Simulation summary

gaseous SrCl2; PBE0-D3(BJ); interatomic distance between the central strontium atom and the chlorine atom of the ligand: 2.598 Å; IAO partial charge of the central Sr atom: 1.85 e; QTAIM charge on the central Sr: 1.65 e
LaF3(0001), reaction La* + 3 F* + Hdmae(g) → La vacancy + LaF2(dmae)(g) + HF(g) (dmae = 2-dimethylaminoethoxide) at a top La atom (originally bonded to 9 F), 1.33 nm² cell; rev-vdW-DF2//r²SCAN+rVV10 (remark: r2SCAN+rVV10 missed its lab check on which materials etch); energy of the overall reaction per atom removed: 5.35 eV
sublimation Ga2(C3H7S)6(s) → Ga2(C3H7S)6(g) (C3H7S has SMILES CC(C)[S-]), molecular crystal, space group P-1, 1 formula unit per primitive cell, hypothetical packing copied from the Al analogue, an ordered model of a disordered crystal; rev-vdW-DF2 (remark: this method missed its lab check on differences between like compounds; this functional's sublimation energies depend on the pseudopotentials); E_sub (no ZPE or thermal corrections): 160.9 kJ/mol; subl. enthalpy (298 K, ΔE_static − 2RT approximation): 155.9 kJ/mol; negative of the intermolecular contribution to the lattice energy (−U_inter): 179.5 kJ/mol; negative of the intramolecular strain energy in the crystal: -18.6 kJ/mol
a-In–Ga–Zn–O with cation ratio In:Ga:Zn = 5:1:3, hydroxyl's O at interstitial H (charge +1); r²SCAN ΔSCF (remark: a learned potential made the glass; without the cell's charged background, about 0.2 eV higher per unit of positive charge; some sites aren't minima in HSE06; some sites include a lasting rearrangement of the glass); mean O 1s core-level binding-energy shift over 16 sites (relative to the O mean in the defect-free film): 1.41 eV; minimum ΔE_B(O 1s) over 16 sites, referenced to the mean for O in the defect-free film: 0.69 eV; shift in O 1s core-electron binding energy (ΔCEBE) from the O average of the film without defects, maximum of 16 sites: 2.03 eV; average O 1s BE shift for the 6 sites with 2 In and 1 Zn nearest neighbors (vs. the O mean in the defect-free film): 1.41 eV; ΔE_B(O 1s) relative to the O average in the defect-free film (mean of the 5 sites coordinated to 3 In): 1.38 eV
Na on free-standing 1L h-BN with a V_B whose 3 under-coordinated rim atoms are replaced by O; r²SCAN+rVV10 (remark: not checked against measurements); through-sheet diffusion barrier from where the atom lands: 3.32 eV
the reaction Al(CH3CH(CH2)CH3)3* + ScCp2Cl* → Al(CH3CH(CH2)CH3)3Cl* + ScCp2* on Al/Sc-terminated Al3Sc(111); harmonic transition-state theory on r²SCAN+rVV10//rev-vdW-DF2 (remark: the same calculation in rev-vdW-DF2 missed its lab check on barriers; the path may rise further; only an estimate, as no saddle converged); log10 of the forward reaction rate per site in s⁻¹ at unit coverages and 200 °C: 5.2; log10 of the forward reaction rate per site in s⁻¹ at unit coverages and 300 °C: 6.5; log10 of the forward reaction rate per site in s⁻¹ at unit coverages and 400 °C: 7.5; lg(k_rev/s⁻¹) at 300 °C, site-normalised, unit coverages: 10.9
reaction CH3CH(CH3)NC(CH3)(O)NCH(CH3)CH3* → iPr-amd* + O* on Cu(111), iPr-amd: N,N'-diisopropylacetamidinate; optB88-vdW//rev-vdW-DF2 (remark: not checked against measurements); reaction energy at infinite separation of the adsorbed species: -1.36 eV
aluminum (space group No. 225), substitutional-interstitial W-N pair (W on the Al site), 108-atom host supercell; r²SCAN (remark: not checked against measurements; the interaction reaches far, so further shells and periodic images may matter; may not be converged with the k-mesh; only an order of magnitude, with no vibrational entropy); log10 of the equilibrium association constant K = [XY]/([X][Y]) in dilute solution at 100 °C (pair and free-solute concentrations per host atom): 2.6; log10 of the equilibrium association constant K = [XY]/([X][Y]) in dilute solution at 400 °C (pair and free-solute concentrations per host atom): 1.9
bare Ru(0001) surface relative to amorphous SiO2 with 4.1 OH nm⁻², initial uptake of (2,4-dimethylpentadienyl)(ethylcyclopentadienyl)ruthenium after the inhibitor trimethoxy(propyl)silane (100 Pa; a full layer wherever it stays), partial pressure of the precursor: 10 Pa; transition-state theory on rev-vdW-DF2//r²SCAN+rVV10 (no better than guessing on published processes) (remark: this method missed its lab check on sticking probabilities; first steps on ideal surfaces, not a film's selectivity; one patch of a glass that a learned potential made; the limits are for a further step that takes 1 s or no time; the slab has a lower form; this approach missed its lab check on selectivity; uptake on Ru(0001) may be too high; uptake on SiO2 is rough); lower limit of log10 r_uptake(Ru(0001)) − log10 r_uptake(SiO2) at 150 °C: -19.5; upper limit of log10(R_Ru(0001)/R_SiO2) for uptake at 150 °C: -10.1
vapor-phase elimination of atomic F from WOF to give WO; ωB97M-V//ωB97X-D3(BJ) (remark: not checked against measurements; a ground state's spin is unsure); energy required to break the bond at T = 0 K: 5.77 eV
a-Al2O3 (7.2 OH/nm²), reaction [C2H5O]* + Mo(NtBu)2(NMe2)2 → NMe2* + [C2H5O]Mo(NtBu)2(NMe2) (Mo(NtBu)2(NMe2)2 = bis(tert-butylimido)bis(dimethylamido)molybdenum) at a full inhibitor layer of ethanol (bound by EtOH + OH* → C2H5O* + H2O; 5.4 per nm²), 10 Pa gas pressure, 1.11 nm² cell; transition-state theory on HSE06-D3(BJ)//r²SCAN+rVV10 (remark: not checked against measurements; crowded by its periodic images; from a constrained structure, not a true saddle; in the adsorbed product the ligand only bridges to the surface; one patch of a glass that a learned potential made; the constraint may raise the top; the products lie above the transition state; the slab has a lower form; with estimated vibrations); log10 of the site-normalized net reaction rate in s⁻¹ at 150 °C, with competing channels neglected: -20.7; log10 of the site-normalized net reaction rate in s⁻¹ at 250 °C, with competing channels neglected: -17.8; log10 of the site-normalized net reaction rate in s⁻¹ at 350 °C, with competing channels neglected: -15.9
Pt vacancy in a stack of monoclinic HfO2(010) between Pt(111) electrodes, interface 1, first electrode layer from the oxide, 1 oxygen and 9 platinum neighbours, N = 9.4×10¹³ cm⁻²; GGA-PBEsol (remark: one site in one model; only its sign was checked against measurements); ΔΦ_B,n (> 0 when the effective work function increases): 0.06 eV
amorphous In-Ga-Zn oxide (In:Ga:Zn = 1:1:4), O atom (bonded to 4 Zn; 3.60 Å from the defect) at an O vacancy holding two H (charge +2; as one H on metal and a hydroxyl; the missing O was bonded to 4 Zn; nearest metals Zn at 2.0 Å, Zn at 2.3 Å, Zn at 2.3 Å, Zn at 2.3 Å and Zn at 3.5 Å); LAK on r²SCAN geometries (remark: such values missed their lab check; a learned potential made the glass); ¹⁷O quadrupole coupling constant (C_Q): -2.25 MHz
bare Co(0001), reaction Ru(tmm)(CO)3 → C7H5O3Ru* + H* (by C-H scission; Ru(tmm)(CO)3 = tricarbonyl(trimethylenemethane)ruthenium) at a full inhibitor layer of 3-hexyne (bound by hexyne → C6H9* + ½ H2; 3.4 per nm²), 1.47 nm² cell, gas at 10 Pa; transition-state theory on optB88-vdW//r²SCAN+rVV10 (remark: not checked against measurements; from a constrained structure, not a true saddle; the top may be a constrained point on the way into the layer; with estimated vibrations); Arrhenius activation energy referenced to the adsorbed state at 250 °C: 2.35 eV; log10 of the forward rate constant from the adsorbed state (s⁻¹) at 250 °C: -11.4; log10 of the backward rate constant (s⁻¹) at 250 °C: 9.3; lg of the reactive collision probability at the surface at 250 °C: -24.0
gas-phase reaction Co(dmae)3 → Co(dmae)2 + dmae, dmae: 2-dimethylaminoethoxo; ωB97M-V//PBE0-D3(BJ) (remark: not checked against measurements; a ground state's spin is unsure); BDE at 298 K: 152.6 kJ/mol; reaction Gibbs free energy at 298 K and 1 bar: 93 kJ/mol; reaction Gibbs free energy at 500 K and 1 bar: 50 kJ/mol; reaction Gibbs free energy at 700 K and 1 bar: 7 kJ/mol
wurtzite Al0.67Sc0.33N(0001) film sandwiched between two Pd(111) electrodes under short-circuit boundary conditions, 8 cation planes thick, ordered alloy with zigzag chains of the rarer cation, fcc Pd strained to fit the film, abrupt single-domain model, at the interface that the polarization points away from; r²SCAN+rVV10 (remark: not checked against measurements); areal density of contacts between aluminum in the film and palladium in the electrode: 21.7 per nm²; shortest Al(film)–Pd(electrode) distance: 2.97 Å; average contact length d_avg from aluminum in the film to palladium in the electrode: 3.00 Å
ordered Mg0.5Hg0.5 (space group No. 221), r2SCAN lattice parameters and atomic positions; GGA-PBEsol; resistivity–mean free path product, constant-λ approximation: 7.79 ×10⁻¹⁶ Ω m²
vacant O site near the boundary between SiO2 and GaN(1-100), at a depth of 5.4 Å in amorphous SiO2 from interface 2, 2-fold coordinated by Si; HSE (remark: one site in one model; a metastable level; this method missed its lab check; includes rebonding); configuration coordinate displacement ΔQ for the +2/+1 transition: 14.4 amu^½ Å
solid Zn(C7H9N)2(C5H9OS)2 (C7H9N has SMILES Cc1cncc(C)c1, C5H9OS has SMILES CC(C)(C)C(=O)[S-]), P-1 molecular crystal, primitive cell of 2 formula units, disorder represented by an ordered model; PBE0-D4//rev-vdW-DF2 (remark: the same calculation in rev-vdW-DF2 missed its lab check on differences between like compounds); E_sub (no ZPE or thermal corrections): 171.1 kJ/mol; subl. enthalpy (298 K, ΔE_static − 2RT approximation): 166.1 kJ/mol; DFT-D4 dispersion term in the electronic sublimation energy: 179.4 kJ/mol
N_O with added H near the a-Al2O3/a-InGaZnO4 interface, in the amorphous InGaZnO4, 2.5 Å away from interface 1; HSE (remark: one site in one model; not checked against measurements); energy released on binding a free H atom, with the defect in charge state 0 both before and after: 4.63 eV; detachment energy of hydrogen as a free atom when the Fermi level lies at the conduction band edge of amorphous InGaZnO4: 3.67 eV
isolated slab with 8 metal-atom layers built from bulk P42/nmc Hf0.5Zr0.5O2 in the (110) orientation, 2 H2O adsorbed on each side of the slab per 26 Å² cell, Hf and Zr on alternating planes, indexed to a 3.6 × 3.6 × 5.2 Å bulk cell; r²SCAN+rVV10 (remark: not checked against measurements; it may have no barrier to the lower form; only metastable); effective coordination number (ECN) in cation layer 1 from the surface, top and bottom averaged: 7.6; effective coordination number (ECN) in cation layer 2 from the surface, top and bottom averaged: 6.3; effective coordination number (ECN) in cation layer 3 from the surface, top and bottom averaged: 6.9; effective coordination number (ECN) in cation layer 4 from the surface, top and bottom averaged: 6.7
copper dialuminide (space group No. 140), freestanding (110) thin film (t = 0.99 nm), [1-1-1] transport at 300 K, 9-atomic-layer slab with two Al-terminated surfaces, each cleaved 1.35 Å above the underlying Al layer, top side carrying an ordered H adlayer of 4.9 × 10¹⁴ atoms/cm²; PBEsol on rescaled r²SCAN geometries (remark: not checked against measurements); conductance per unit width in the ballistic limit: 8.73 G₀/nm; ballistic electrical conductance divided by cross-section area: 0.682 ×10¹⁵ S/m²; Sharvin conductance per unit area relative to the bulk value: 0.694; σ/σ_bulk (same constant τ): 0.442; ballistic conductance normalised by that of the bare film for the same transport direction: 0.704
an isolated pair of neutral S and Ta atoms, lowest electronic state found, head-on collision, by centre-of-mass energy; scalar-relativistic Hartree-Fock (remark: not checked against measurements; lacks spin-orbit coupling, which matters here); minimum interatomic separation R_min in a collision at 1 eV: 1.746 Å; minimum interatomic separation R_min in a collision at 3 eV: 1.682 Å; minimum interatomic separation R_min in a collision at 10 eV: 1.539 Å; minimum interatomic separation R_min in a collision at 30 eV: 1.335 Å; minimum interatomic separation R_min in a collision at 100 eV: 1.058 Å; minimum interatomic separation R_min in a collision at 300 eV: 0.816 Å
amorphous Si3N4 with 4.3 NH2 and 4.3 NH per nm², reaction [C5H7O2]* + Hf(OiPr)4 → OiPr* + [C5H7O2]Hf(OiPr)3 (Hf(OiPr)4 = tetraisopropoxohafnium) at a full inhibitor layer of acetylacetone (enol) (bound by Hacac + NH2* → C5H7O2* + NH3; 3.4 per nm²), 1.16 nm² cell, gas at 10 Pa; transition-state theory on HSE06-D3(BJ)//r²SCAN+rVV10 (remark: not checked against measurements; crowded by its periodic images; from a constrained structure, not a true saddle; its edge-sharing tetrahedra may be unusually reactive; one patch of a glass that a learned potential made; the slab has a lower form; with estimated vibrations); log10 of the forward rate constant from the adsorbed state (s⁻¹) at 250 °C: -44.9